{"compound": "Li3LaSb2", "space_group": "P-3m1, no. 164", "method": "r²SCAN with the gap of HSE06, with independent particles", "film's extinction coefficient k at 365 nm": 1.80, "film's refractive index n at 365 nm": 3.00}
{"compound": "Ga8Bi3Sb5", "space_group": "Pm, no. 6", "method": "r²SCAN+rVV10, with independent particles", "film's extinction coefficient k at 365 nm": 3.24, "film's refractive index n at 365 nm": 3.21}
{"compound": "YMgGa", "space_group": "P6_3/mmc, no. 194", "method": "r²SCAN, with independent particles", "film's extinction coefficient k at 365 nm": 2.63, "film's refractive index n at 365 nm": 2.85}
{"compound": "TiRe4N3", "space_group": "P63/mmc", "method": "r²SCAN, with independent particles", "film's extinction coefficient k at 365 nm": 2.55, "film's refractive index n at 365 nm": 3.56}
{"compound": "NiSi3P4", "space_group": "I-42m, no. 121", "method": "r²SCAN with the gap of HSE06, with independent particles", "film's extinction coefficient k at 365 nm": 2.86, "film's refractive index n at 365 nm": 3.66}
{"compound": "Sc4Hf2Tc3Al3", "space_group": "P4/mmm, no. 123", "method": "r²SCAN, with independent particles", "film's extinction coefficient k at 365 nm": 2.96, "film's refractive index n at 365 nm": 2.90}
{"compound": "Sc2Ti5O13", "space_group": "C2/c, no. 15", "method": "r²SCAN with the gap of HSE06, with independent particles", "film's extinction coefficient k at 365 nm": 0.00, "film's refractive index n at 365 nm": 2.56}
{"compound": "HfTa3Ge4As4", "space_group": "P4mm", "method": "r²SCAN, with independent particles", "film's extinction coefficient k at 365 nm": 2.77, "film's refractive index n at 365 nm": 3.86}